DFT results

| Crystal | Symmetry | Method | Bulk modulus [GPa] |
|---|---|---|---|
| rhombohedral Nd5AsTe4 | R-3m | r2SCAN+rVV10 | 67 |